formula, symmetry, system, theory, remark, specific surface energy [J/m2]
YAlO3(11-20) surface, "R-3c, no. 167", 10.6 Å film, PBE, -, 1.2
Ba2PdO3(010) surface, "Immm, no. 71", 8.3 Å film, r2SCAN+rVV10, doubtful: it includes the strain energy of another functional's geometry, 1.1